T2-phase Ta$_{5}$GeB$_{2}$, geometry optimized at the r²SCAN level
functional: r2SCAN+SOC
mean Fermi velocity v$_{F}$: 4.55 ×10⁵ m/s

C14 HfAl$_{2}$, geometry optimized at the r²SCAN level
functional: LAK
mean Fermi velocity v$_{F}$: 4.37 ×10⁵ m/s

SrCuP [P6$_{3}$/mmc], geometry optimized at the r²SCAN level
functional: DFT (PBEsol)
remark: it has a gap, or nearly one, in some functional, so may be no metal
mean Fermi velocity v$_{F}$: 3.81 ×10⁵ m/s

Li$_{2}$CdPb [Fm$\bar{3}$m], geometry optimized at the r²SCAN level
functional: LAK
mean Fermi velocity v$_{F}$: 11.2 ×10⁵ m/s

CaPd$_{2}$Al$_{3}$ [P6/mmm], geometry optimized at the r²SCAN level
functional: HSE06 hybrid DFT
mean Fermi velocity v$_{F}$: 7.29 ×10⁵ m/s

Mg$_{2}$TiIr$_{5}$B$_{2}$ [P4/mbm], geometry optimized at the r²SCAN level
functional: r2SCAN+SOC
mean Fermi velocity v$_{F}$: 5.28 ×10⁵ m/s

fluorite-type LaH$_{2}$, geometry optimized at the r²SCAN level
functional: r2SCAN meta-GGA
mean Fermi velocity v$_{F}$: 5.59 ×10⁵ m/s

gamma-ZrH [P4$_{2}$/mmc], geometry optimized at the r²SCAN level
functional: HSE06 hybrid DFT
mean Fermi velocity v$_{F}$: 5.31 ×10⁵ m/s

Ta$_{6}$Ga$_{5}$ [P6$_{3}$/mmc], geometry optimized at the r²SCAN level
functional: DFT (PBEsol)
mean Fermi velocity v$_{F}$: 3.23 ×10⁵ m/s

YNi$_{4}$As$_{2}$ [P4$_{2}$/mnm], geometry optimized at the r²SCAN level
functional: r2SCAN meta-GGA
mean Fermi velocity v$_{F}$: 2.81 ×10⁵ m/s

Y5Ge3C [P63/mcm], r2SCAN structure
functional: r2SCAN meta-GGA
mean Fermi velocity v$_{F}$: 2.26 ×10⁵ m/s

LuIr$_{3}$B$_{2}$ [P6/mmm], geometry optimized at the r²SCAN level
functional: r2SCAN meta-GGA
mean Fermi velocity v$_{F}$: 6.15 ×10⁵ m/s

B2 HfRh, geometry optimized at the r²SCAN level
functional: DFT (PBEsol)
remark: the lattice has imaginary phonons at 295 K in one or more functionals
mean Fermi velocity v$_{F}$: 6.09 ×10⁵ m/s

hexagonal Nb$_{5}$Ge$_{3}$, geometry optimized at the r²SCAN level
functional: DFT (PBEsol)
mean Fermi velocity v$_{F}$: 2.42 ×10⁵ m/s

Hf$_{2}$CuSi$_{4}$ [Cmcm], r2SCAN-relaxed structure, c < a < b
functional: DFT (PBEsol)
mean Fermi velocity v$_{F}$: 5.55 ×10⁵ m/s

ZrCo$_{6}$Ge$_{6}$ [P6/mmm], geometry optimized at the r²SCAN level
functional: DFT (PBEsol)
mean Fermi velocity v$_{F}$: 3.52 ×10⁵ m/s

AuCu3-type ScPd$_{3}$, geometry optimized at the r²SCAN level
functional: r2SCAN+SOC
mean Fermi velocity v$_{F}$: 5.62 ×10⁵ m/s

trigonal IrTe$_{2}$, geometry optimized at the r²SCAN level
functional: LAK
remark: without dispersion, so weakly bound layers or chains may lie too far apart
mean Fermi velocity v$_{F}$: 6.55 ×10⁵ m/s

Lu$_{4}$C$_{7}$ [P2$_{1}$/c], crystal structure from r2SCAN, cell edges a, c, b in order of increasing length
functional: r2SCAN+SOC
remark: its Fermi surface is small, so slight doping could change this greatly; it has a gap, or nearly one, in some functional, so may be no metal
mean Fermi velocity v$_{F}$: 4.29 ×10⁵ m/s

NbRh$_{3}$ [P6$_{3}$/mmc], geometry optimized at the r²SCAN level
functional: LAK
mean Fermi velocity v$_{F}$: 5.49 ×10⁵ m/s

C14 Laves phase Li$_{2}$Ca [P6$_{3}$/mmc], geometry optimized at the r²SCAN level
functional: LAK
mean Fermi velocity v$_{F}$: 7.09 ×10⁵ m/s

ZrNi2Si2 [I4/mmm], r2SCAN structure
functional: r2SCAN+SOC
mean Fermi velocity v$_{F}$: 5.60 ×10⁵ m/s

LaAg$_{2}$Si$_{2}$ [I4/mmm], geometry optimized at the r²SCAN level
functional: HSE06 hybrid DFT
mean Fermi velocity v$_{F}$: 9.01 ×10⁵ m/s

Zr5Sb3S [P63/mcm], r2SCAN structure
functional: LAK
mean Fermi velocity v$_{F}$: 3.97 ×10⁵ m/s

Na$_{2}$Ca$_{2}$Ta$_{3}$O$_{10}$ [I4/mmm], geometry optimized at the r²SCAN level
functional: r2SCAN+SOC
mean Fermi velocity v$_{F}$: 6.26 ×10⁵ m/s

Heusler Pd$_{2}$ZrAl [Fm$\bar{3}$m], geometry optimized at the r²SCAN level
functional: HSE06 hybrid DFT
remark: the lattice has imaginary phonons at 295 K in one or more functionals
mean Fermi velocity v$_{F}$: 5.62 ×10⁵ m/s

WCoB [Pnma], r²SCAN meta-GGA geometry, axes labelled c, a, b from longest to shortest
functional: DFT (PBEsol)
mean Fermi velocity v$_{F}$: 2.74 ×10⁵ m/s

B2 ScPt [Pm$\bar{3}$m], geometry optimized at the r²SCAN level
functional: DFT (PBEsol)
remark: the lattice has imaginary phonons at 295 K in one or more functionals
mean Fermi velocity v$_{F}$: 7.78 ×10⁵ m/s

Mg$_{5}$In$_{2}$ [Ibam], r2SCAN-relaxed structure, c < a < b
functional: r2SCAN meta-GGA
mean Fermi velocity v$_{F}$: 8.91 ×10⁵ m/s

ScNiSn [P$\bar{6}$2m], geometry optimized at the r²SCAN level
functional: LAK
mean Fermi velocity v$_{F}$: 5.25 ×10⁵ m/s

Zr6CoAs2 [P-62m], r2SCAN structure
functional: r2SCAN+SOC
mean Fermi velocity v$_{F}$: 3.29 ×10⁵ m/s

Sr2Rh [Fm-3m], r2SCAN structure
functional: r2SCAN meta-GGA
remark: the lattice has imaginary phonons at 295 K in one or more functionals
mean Fermi velocity v$_{F}$: 3.66 ×10⁵ m/s